* W2AlCoO8 (P-1): HSE06 hybrid DFT high-frequency dielectric constant 5.30, refractive index (RI) 2.30, optical birefringence 0.139, reflectivity below the band gap 0.156, electronic polarizability volume 17.7 Å³ per formula unit
* HgC12N6H8Br2 (P-1): HSE06 hybrid DFT high-frequency dielectric constant 3.38, refractive index (RI) 1.84, optical birefringence 0.396, reflectivity below the band gap 0.087, electronic polarizability volume 37.2 Å³ per formula unit
* Sn4BaTe5 (Immm): r2SCAN and r2SCAN+rVV10 (remark: has imaginary modes) high-frequency dielectric constant 26.3, refractive index (RI) 5.13, optical birefringence 0.900, reflectivity below the band gap 0.454, electronic polarizability volume 73.0 Å³ per formula unit, largest ωLO among the polar modes 169 cm⁻¹
* cubic perovskite TiPbO3: HSE06 hybrid DFT high-frequency dielectric constant 6.83, refractive index (RI) 2.61, optical birefringence 0.000, reflectivity below the band gap 0.199, electronic polarizability volume 9.61 Å³ per formula unit; vs observed: TiPbO3 (P4mm): electronic permittivity = 6.25; TiPbO3 (tetragonal, P4mm): refractive index = 2.75 (at 589 nm)